Crystal & Space group & System & Method & Theoretical band gap [eV] \\
\hline
Fe2 Na2 O1 Se2 & I4/mmm, #139 & 90° magnetic spiral & LDA & 0.00 \\
ordered GeSe$_{0.75}$Te$_{0.25}$ & Pm, #6 & under uniaxial strain of +1.6% in the [010] direction, other dimensions fixed & HSE06 & 1.21 \\